Calculated properties

According to r2SCAN+rVV10, an isolated Cu adatom on Al(111) whose top layer contains Bi at a fraction of 1/4 (remark: the added element's arrangement is assumed) has a distance to the nearest Al atom (at the easiest hop's saddle) of 2.36 Å, a height above the clean surface's outermost atom (at the easiest hop's saddle) of 0.63 Å, a Bader charge (at the easiest hop's saddle) of -0.76 e and a magnitude of its Hirshfeld spin moment (at the easiest hop's saddle) of 0.00 μB.